| compound | system | theory | remark | average segregation energy per impurity atom with respect to its preferred site in bulk RuAl (negative = favourable) [eV] |
|---|---|---|---|---|
| F at the Σ75 (3 4̄ 0)/(2 1̄1 10) 52.2° asymmetric GB in CsCl-type RuAl | lowest arrangement found, 3.0 solute atoms per nm² | DFT-PBEsol | not checked against measurements; the solute changed the boundary's structure | -3.69 |